Sr2Bi2Se7 [Imma]; DFT-r2SCAN; formation energy -0.86 eV/atom
MgSc2Ru [P4/mmm]; DFT-r2SCAN; density of states within about 0.2 eV of the Fermi level 0.455 states/eV per atom; mean Fermi velocity 3.811 10⁵ m/s; shear modulus (Hill average) 40.10 GPa; Young's modulus (Hill average) 101.4 GPa; elastic constant C11 185.4 GPa; elastic constant C12 31.96 GPa